HSE06 run on NaLi5Se6 in R32, #155 finished: theoretical E_gap = 0.0 eV
HSE06 run on BaZrHf2O7 in C2, #5, constrained to the BaZrTi2O7 lattice finished: average nearest-neighbor distance ⟨dNN⟩ = 1.981 angstrom, average distance from the Hf site to its 4 nearest neighbors = 1.927 angstrom
PBEsol run on Rb2PdSSe in C2/m, #12, ordered C2/m structure with 100% unlike-atom pairs finished: energy difference ΔE with respect to the Imm2 ordered configuration = 0.687 meV atom⁻¹
r2SCAN run on Ti7CoCu8 in Pmm2 finished: formation energy = -0.1 eV per atom
PBEsol run on CuIrNiAl in Pmmm finished: crystallographic density Dx = 11.58 g/cm3, average nearest-neighbor distance ⟨dNN⟩ = 2.507 angstrom, a-axis lattice constant = 2.976 angstrom, lattice constant b = 4.036 angstrom, lattice parameter c = 4.076 angstrom, average distance from the Cu site to its 14 nearest neighbors = 2.682 angstrom
TASK run on MgScNO in Pbcm, #57 finished: CBM effective mass = 0.70 m_0
r2SCAN run on MnFe2PtNi2 in P4mm, #99, +2% (001) biaxial strain (remark: doubtful) finished: total magnetic moment per atom = 0.0 Bohr magnetons per atom
PET-MAD-S 1.6 (machine-learned potential) run on CaRh3Si2 in P6/mmm, #191 finished: formation energy = -1.0 eV per atom
EAM (force field) run on auricupride (AuCu3), [001], [110] shear strain component = +1.2% finished: E_strained − E_unstrained = 0.455 meV atom⁻¹, shear stress τ = 0.934 GPa
PET-MAD-S 1.6 (machine-learned potential) run on Cu2Ge2SSe3 in Cmmm, #65 finished: formation energy = -0.1 eV per atom
r2SCAN run on HfTi2MoC2N2 in C2, Imm2 order finished: atomic volume = 11 A^3/atom
r²SCAN+D3(BJ) run on Ca2PbCl6 in P-31m, #162, -1.5% (0001) biaxial strain finished: E_strained − E_unstrained = 2.401 meV atom⁻¹, average in-plane stress (tensile positive) = -0.794 GPa
SCAN+rVV10 run on IrF4 in Fdd2, #43, at a pressure of 2.5 GPa finished: theoretical E_gap = 0.5 eV
PBEsol run on Zr2VN3 in Immm, #71, ε_[100] = +0.5%, uniaxial finished: distance from Zr to its farthest first-shell neighbor = 2.271 angstrom, ⟨ε⊥⟩ = -0.137 %
HSE06 run on Mg2C in Fm-3m, #225, -1.5% (001) biaxial strain finished: theoretical E_gap = 1.4 eV
HSE06 run on Y3Sc3Al2N8 in R3m, #160 finished: theoretical Eg (direct) = 1.863 eV